Calculated properties

ZnGaSnSb3 (Imm2), neutral Sb_Sn center, 30-atom cell by r²SCAN -> mean radial shift ⟨Δr⟩ of the defect's first neighbours (negative if inward) 0.062 angstrom, largest atomic shift in the host crystal 0.070 angstrom
Sr3Al2As4 (C2/c) by GGA-PBEsol -> E_form -1.0 eV per atom
Ti4AlGeN2(11-20) surface (P-6m2), 4.5 Å film by HISS -> computed VBM–CBM gap 0.0 eV
SrAsO3 (C2/m) by HSE12s (remark: doubtful) -> electron band mass 0.27 m₀
MgHg2Zn2Te5 (R3m), (11-20) surface, 8.9 Å film by MS0 (remark: doubtful: it includes the strain energy of another functional's geometry) -> surface energy 0.2 J/m^2
ordered NaTaSe0.5S1.5(11-20) surface (P3m1), 8.5 Å film by GGA-PBEsol -> surface energy 1.2 J/m^2
Cr2GaC MAX phase, W_Cr center, 1 in 16 by GGA-PBEsol -> lattice constant a 2.848 angstrom, unit-cell edge length c 12.43 angstrom, mean dopant–neighbour distance over the 3 closest atoms 2.057 angstrom, ΔV/V (per-atom volumes) 1.634 %
ordered Cd0.25Hg0.5Zn0.25S (P3m1), Ga_Cd center, 1 in 4 by PET-MAD-S 1.6+D3(BJ) (machine-learned potential) -> substitution energy E_sub -0.1 eV